[r2SCAN] ordered Hf0.5Zr0.5O2 (space group Cmmm, no. 65), Ce_Zr center: minimum Ce–O interatomic distance in charge state -1 = 2.28 Å, Ce displacement from the ideal lattice site, charge state -1 = 0.00 Å